Calculated properties

r²SCAN shifted to the HSE06 gap predicts that TaSbO4 [Pc, #7] has an energy at which direct absorption first reaches 1 per micrometre of 3.71 eV, a theoretical offset of the absorption onset above the band gap of 0.20 eV, an energy at which direct absorption first reaches 10 per micrometre of 4.28 eV, a direct absorption coefficient at 589 nm of 0.00 per μm and a maximum theoretical PV efficiency for a 0.5-micrometer-thick absorber (direct absorption only) of 0.5 %.

HSE06 gives Ac3NdK4S8 [R-3m, #166] (remark: 4f levels left out) a bandgap calculated with spin–orbit coupling (SOC) of 3.45 eV.

r²SCAN+U predicts that NiLa2BaO5 [Immm, #71] has a shear modulus of 53.8 GPa, a modulus of elasticity of 141 GPa, a Poisson coefficient of 0.31, a theoretical density of 6.61 g cm⁻³, a bulk modulus of elasticity of 121 GPa and a Ranganathan–Ostoja-Starzewski anisotropy index of 0.73.

r²SCAN+U gives Tl2BaFe3F12 [C2/m] an average partial charge on thallium by Bader partitioning of 0.90 e, an average partial charge on barium by Bader partitioning of 1.74 e, an average partial charge on iron by Bader partitioning of 1.96 e and an average partial charge on fluorine by Bader partitioning of -0.78 e.